{"compound": "clean (101) surface of anatase TiO2", "system": "ligand transfer O* + Hacac → O-H* + acac*, which hands acac to a top Ti atom (originally bonded to 5 O), surface area of 1.55 nm² per cell", "method": "r2SCAN+rVV10", "O-Ti distance at the transition state (a bond that the reaction forms) [Å]": 2.49, "H-O distance at the transition state (a bond that the reaction forms) [Å]": 1.26, "H-O distance at the transition state (a bond that the reaction breaks) [Å]": 1.19, "lower bound on the transition state's imaginary frequency [cm-1]": 863}